Simulation summary

- PtGeTe (space group P213, cubic): r²SCAN D_calc 10.52 g/cm^3, formation energy with respect to competing phases 29 meV atom⁻¹, cohesive energy per atom 4.42 eV atom⁻¹
- K2MnO3 (space group Cmcm, orthorhombic): r²SCAN+U total magnetic moment per atom 0.00 μ_B/atom
- RhB (space group P-6m2, hexagonal): r²SCAN atomic volume 10.4 Å³ per atom
- wurtzite ZnTe (space group P63mc, hexagonal): r²SCAN D_calc 5.61 g/cm^3, formation energy with respect to competing phases 6 meV atom⁻¹, cohesive energy per atom 2.43 eV atom⁻¹ [lab value: ZnTe (F-43m): cohesive energy 2.4 eV per atom; ZnTe (zincblende, F-43m): density 5.6 g/cm³ (300 K)]
- Ta3V7Si6 (space group P-62m): r²SCAN ΔHf -0.63 eV atom⁻¹
- PdSeS (space group P212121, orthorhombic): r²SCAN+rVV10 D_calc 5.85 g/cm^3, formation energy with respect to competing phases 14 meV atom⁻¹, cohesive energy per atom 3.71 eV atom⁻¹
- NiPdF6 (space group R-3): classical Monte Carlo in a field (on HSE06's couplings and r²SCAN+U's moments) peak isothermal entropy change per unit volume in a 5 T field 96.8 mJ/(cm³ K), maximum magnetic entropy change for a field change of 5 T 19.6 J/(kg K)
- AgVO2(SeO3) (space group Pbcm, orthorhombic): r²SCAN+U total magnetic moment per atom 0.00 μ_B/atom
- C15 CaAl2 (space group Fd-3m), (311) surface: r²SCAN E_vac − EF 3.41 eV
- MgBe2Te3 (space group Cc, monoclinic): diffusion Monte Carlo on cohesion (with LDA's fixed nodes) diffusion Monte Carlo cohesive energy 3.26 eV atom⁻¹
- Co3Al2Sn2 (space group Immm), (101) surface: r²SCAN surface energy γ 1.27 J m⁻²
- LiCaPaF8 (space group I-4, tetragonal): HSE theoretical minimum direct energy gap 6.50 eV